| Crystal | Space group | Case | Method | Remark | Result |
|---|---|---|---|---|---|
| orthorhombic Ta2O5 | Cmmm | -1% uniaxial strain along [010] | PET-OMAD-S (machine-learned potential) | - | energy relative to the unstrained cell 1.070 meV/atom; uniaxial stress, positive in tension -2.503 GPa |
| 3C-SiC | F-43m | +3% shear strain between [001] and [110] | PET-OMAD-S (machine-learned potential) | - | energy relative to the unstrained cell 6.464 meV/atom; shear stress 6.679 GPa |
| GeSi3O8 | C2 | -2% uniaxial strain along [001] | PBEsol | - | energy relative to the unstrained cell 1.152 meV/atom; uniaxial stress, positive in tension -0.805 GPa |
| WMo4 | I4/m | +1% biaxial strain in the (100) plane | PET-OMat-S (machine-learned potential) | - | energy relative to the unstrained cell 4.256 meV/atom; mean in-plane stress, positive in tension 4.256 GPa |
| orthorhombic SnSi11 | C222 | +0.8% biaxial strain in the (001) plane | SevenNet-0 (machine-learned potential) | - | energy relative to the unstrained cell 0.773 meV/atom; mean in-plane stress, positive in tension 0.930 GPa |
| tetragonal Co4Hf4Si7 | I4/mmm | +1% uniaxial strain along [001] | MACE-MPA-0 (machine-learned potential) | - | energy relative to the unstrained cell 1.362 meV/atom; uniaxial stress, positive in tension 3.132 GPa |
| rhombohedral CdCl2 | R-3m | +4.5% biaxial strain in the (0001) plane, other dimensions held | PBE+D4 | - | energy relative to the unstrained cell 22.42 meV/atom; mean in-plane stress, positive in tension 2.901 GPa |
| Ca3AsSb | Pm-3m | -2.4% uniaxial strain along [110] | PBE+D3(BJ) | - | energy relative to the unstrained cell 3.038 meV/atom; uniaxial stress, positive in tension -1.273 GPa |
| trigonal ordered In0.5Ga0.5P | P3m1 | -2.25% biaxial strain in the (10-10) plane, other dimensions held | GFN1-xTB (tight binding) | - | energy relative to the unstrained cell 13.67 meV/atom; mean in-plane stress, positive in tension -4.253 GPa |
| BiSbO4 | Cmmm | +0.8% uniaxial strain along [010] | TPSS | - | energy relative to the unstrained cell 0.571 meV/atom; uniaxial stress, positive in tension 1.752 GPa |
| monoclinic HfZrBr4Cl4 | P2 | -1.5% uniaxial strain along [100] | PBE+D3(BJ) | - | energy relative to the unstrained cell 0.791 meV/atom; uniaxial stress, positive in tension -0.503 GPa |
| ZrTiSi2 | P21/m | +2% biaxial strain in the (100) plane | SevenNet-0 (machine-learned potential) | - | energy relative to the unstrained cell 9.820 meV/atom; mean in-plane stress, positive in tension 4.657 GPa |
| tetragonal Ba3ZrTi2O9 | P4/mmm | +3% biaxial strain in the (100) plane, other dimensions held | SevenNet-0 (machine-learned potential) | - | energy relative to the unstrained cell 26.82 meV/atom; mean in-plane stress, positive in tension 9.517 GPa |
| trigonal PbBrI | P3m1 | +1.6% biaxial strain in the (0001) plane | rev-vdW-DF2 | - | energy relative to the unstrained cell 1.604 meV/atom; mean in-plane stress, positive in tension 0.424 GPa |
| rhombohedral ordered AgCl0.5Br0.5 | R-3m | -3% biaxial strain in the (0001) plane | revPBE+D3(BJ) | - | energy relative to the unstrained cell 3.021 meV/atom; mean in-plane stress, positive in tension -0.744 GPa |
| Mn5FeSn2 | Amm2 | -2% uniaxial strain along [010] | PET-OMat-S (machine-learned potential) | - | energy relative to the unstrained cell 3.724 meV/atom; uniaxial stress, positive in tension -4.651 GPa |
| PbGeC2 | P-4m2 | -2% uniaxial strain along [110] | r2SCAN | - | energy relative to the unstrained cell 3.232 meV/atom; uniaxial stress, positive in tension -3.340 GPa |
| rhombohedral ZrSiC2 | R3m | +4.5% biaxial strain in the (0001) plane, other dimensions held | PBE | - | energy relative to the unstrained cell 53.69 meV/atom; mean in-plane stress, positive in tension 12.93 GPa |
| ZrSi5N8 | Pm | -1.5% biaxial strain in the (010) plane | GFN1-xTB (tight binding) | - | energy relative to the unstrained cell 4.967 meV/atom; mean in-plane stress, positive in tension -4.366 GPa |
| monoclinic HfSnS2Se2 | P2/m | +1% biaxial strain in the (100) plane | RPBE | doubtful: it includes the strain energy of another functional's geometry | energy relative to the unstrained cell -3.785 meV/atom |
| 2H-WSe2 | - | -0.8% biaxial strain in the (0001) plane | LDA | - | energy relative to the unstrained cell 2.156 meV/atom; mean in-plane stress, positive in tension -2.044 GPa |
| GeSn5N8 | F-43m | -1.5% uniaxial strain along [001] | SCAN | - | energy relative to the unstrained cell 2.101 meV/atom; uniaxial stress, positive in tension -3.364 GPa |
| tetragonal Ga2AlP3 | I-4m2 | -0.8% biaxial strain in the (001) plane | PET-MAD-S 1.6 (machine-learned potential) | - | energy relative to the unstrained cell 1.040 meV/atom; mean in-plane stress, positive in tension -1.034 GPa |
| Pt3S3Te2Se | - | free-standing 2D crystal, +1% biaxial strain in its plane | PBE | - | energy relative to the unstrained cell 1.869 meV/atom; mean in-plane stress, positive in tension 0.847 N/m |